compound; system; functional; remark; electron affinity χ [eV]
ScSbSeTe2; sheet; rSCAN; -; 4.29
Sn4Se4TeS3; sheet, on the lattice of Zr4Se4TeS3; HSE06 hybrid DFT; -; 4.99
Tl2ClI; 2D sheet, in-plane εxx = εyy = +1.5%; rSCAN; doubtful; 2.70
InSe (indium selenide); 2D sheet, uniaxial strain εyy = -0.8%, y in-plane and ⊥ shortest lattice vector; DFT (PBE); -; 4.55
Bi3SbSe6; 2D sheet; PBE0@PBE; -; 4.56
ZrTiS2Se2; 2D sheet, +2% uniaxial strain along the shortest lattice vector; r2SCAN meta-GGA; doubtful; 5.46
GeBi2Te4; 2D sheet, in-plane εxx = εyy = +1%; DFT (PBE); -; 4.29
InSbTe3; sheet; DFT (PBEsol); doubtful; 4.58
SbAsSe2Te; 2D sheet; DFT (PBEsol); doubtful; 4.10
In3Al2GaSe4Te2; 2D sheet; PBE0@PBE; -; 3.35
SnSSe; 2D sheet, in-plane εxx = εyy = +3%; DFT (PBE); doubtful; 5.25
ZrTe2I2; 2D sheet; DFT (PBEsol); -; 4.34
InS (indium sulfide); 2D sheet; r2SCAN meta-GGA; -; 3.62
GaGe2SbS5; 2D sheet; r2SCAN meta-GGA; doubtful; 4.95
MoSeTe; 2D sheet, in-plane εxx = εyy = +2%; DFT (PBE); doubtful; 4.62
In2GaSe3; sheet, -1% uniaxial strain along a shortest lattice vector; DFT (PBEsol); -; 4.19